compound & symmetry & system & functional & result \\
\hline
BaV2Sb2O7 & R32 & - & r2SCAN & highest spin moment of any atom 1.740 μ_B \\
orthorhombic MgZn$_2$O$_3$ & #36 & +1.5% (001) biaxial strain & PBE & a 3.347 angstrom; b-axis lattice constant 17.29 angstrom; length of lattice vector c 5.186 angstrom; crystal density 4.493 g/cm^3; mean NN distance 2.007 angstrom; min. Mg–1NN distance 2.000 angstrom \\